The (11-20) face of ordered In0.8Ga0.2As (space group R3m) (4.2 Å slab) was studied in LAK, where its electron affinity equals 3.5 eV. The (101) surface of Sc5Ag4Zn (space group P4/mmm) (13.2 Å film) was studied in HSE06, where its work function equals 3.5 eV. An I dopant on a Te site (I(Te)) (site 3 of 6) in a sheet of SnSb3Te6 (1 out of 12) was studied in BEEF-vdW (remark: doubtful), where its density of states within about 0.4 eV of the Fermi level equals 0.352 states/eV per atom. The (010) face of antimony selenide (space group P21/m) (6.0 Å slab) was studied in optB88-vdW, where its computed band gap equals 1.0 eV. In experiments on bulk Sb2Se3 (orthorhombic, Pnma), the band gap is 1.2 eV. Within r²SCAN, FeCs2F6 (space group P-3m1) is found to have a formation energy of -2.7 eV/atom. Within HSE06, a Pd dopant on an Au site (Pd(Au)) (site 3 of 3) in Ga3CuAu4La2 (space group P-4m2) (x_Pd = 25%) is found to have a density of states within about 0.4 eV of the Fermi level of 0.464 states/eV per atom. Within HSE06, an Au dopant on a Rh site (Au(Rh)) (site 2 of 2) in AlRh6V (space group P4/mmm) (1 out of 24) is found to have a substitution energy of 0.7 eV. Nb2Ta3V2C7 (space group R3m) was studied in PBEsol, where its formation energy equals -0.6 eV/atom.